Calculated properties

Q: What does r²SCAN+U give for CrV3Sb2(PO4)6 in P1?
A: The volume is 13.0 Å³/atom.

Task: estimate the DFT-r2SCAN result for Rb3PdF5 in P4/mbm.
Answer: gap slope with pressure 16.8 meV/GPa, calculated gap slope with log volume -0.46 eV, calculated least direct gap slope with log volume -0.51 eV and hydrostatic bulk modulus 27.5 GPa

Q: What does DFT-r2SCAN give for tetragonal Na6BaHg2 in P4/mmm, #123?
A: The resistivity times mean free path along worst axis is 23.5 ×10⁻¹⁶ Ω m².

Task: estimate the DFT-r2SCAN result for orthorhombic Ni6PdPt5 in Immm, #71.
Answer: energy of formation -0.10 eV/atom

Q: What does DFT-HSE06 give for monoclinic BaGa2HfCl8 in P2/m, #10?
A: The calculated least direct gap is 3.59 eV, the calculated band gap with spin-orbit coupling is 3.42 eV and the calculated least direct gap with spin-orbit coupling is 3.57 eV.

Q: What does DFT-HSE06 give for triclinic C19H13Cl2NO2S in P-1, #2?
A: The calculated least direct gap is 3.94 eV and the calculated band gap with spin-orbit coupling is 3.90 eV.

Task: estimate the DFT-r2SCAN result for hexagonal Y2CuSi3 in P6/mmm, #191.
Answer: states at the Fermi level per eV per atom of its element (Y 4d) 0.63, states at the Fermi level per eV per atom of its element (Cu 3d) 0.084 and states at the Fermi level per eV per atom of its element (Si 3p) 0.092

Task: estimate the r²SCAN+U+rVV10 result for cubic Rb2AgFeCl6 in Fm-3m, #225.
Answer: electron density of states mass 2.1 m_e, effective density of conduction states at 300 K 7.8e+19 per cm³, distance to the next conduction band of its spin 0.16 eV, hole mass 0.68 m_e, hole density of states mass 1.5 m_e and effective density of valence states at 300 K 4.8e+19 per cm³